Simulation summary

HSE06 on r2SCAN geometries gives the 24 In atoms in InGaZnO₄ in a low-density amorphous state at 5.53 g/cm³ (melt-quench model no. 1, without defects) (remark: such values missed their lab check, which had only other elements; a learned potential made the glass) a mean absolute C_Q(¹¹⁵In) (all sites) of 216 MHz, an average magnitude of C_Q(¹¹⁵In) for the 11 In atoms bonded to 5 O of 239 MHz and an average magnitude of C_Q(¹¹⁵In) for the 13 In atoms bonded to 6 O of 197 MHz.

r²SCAN predicts that the 36 In atoms in amorphous In-Ga-Zn oxide (In:Ga:Zn = 2:1:1) (defect-free, quenched sample 3) (remark: such values missed their lab check, which had only other elements; a learned potential made the glass) has a mean absolute C_Q(¹¹⁵In) (all sites) of 201 MHz, an average magnitude of C_Q(¹¹⁵In) for the 15 In atoms bonded to 5 O of 212 MHz and an average magnitude of C_Q(¹¹⁵In) for the 20 In atoms bonded to 6 O of 189 MHz.